PET-OMat-S (machine-learned potential) gives ZrGeN2 (No. 166) a wavenumber of the lowest-lying optical phonon at the Brillouin zone centre (negative if imaginary) of -162.4 1/cm.
Experiment gives unstrained NaFeO2 (β, Pna21) an ordered moment of 4.2 μB (for Fe, 290 K). r²SCAN predicts that NaFeO2 (No. 12) (+1.6% (100) biaxial strain) has a largest local spin magnetic moment μ_spin of 4.087 μB.